Computed values

compound & system & theory & remark & ¹⁷O quadrupole coupling constant (C_Q) [MHz] \\
\hline
amorphous InGaZnO$_4$ cooled from the melt at 270 K/ps & O atom (bonded to 1 In and 2 Zn at 1.85 to 2.08 Å), defect-free, quenched sample 2 & HSE06 on r²SCAN geometries & such values missed their lab check; a learned potential made the glass & 3.20 \\